DFT results

monoclinic HfO2 (space group P21/c), Sr on Hf's site next to Zr on Hf's site, charge -1, spin 1/2, about C1 symmetry, nucleus: Hf with 7 O at 2.03 to 2.28 Å, 3.89 Å from the atom with the most spin | DFT-HSE06 (remark: the isotropic part lacks core polarization) | ¹⁷⁷Hf isotropic hyperfine parameter a_iso: 7.66 MHz | ¹⁷⁷Hf dipolar HFC A_dip (A∥ = A_iso + 2A_dip): 3.33 MHz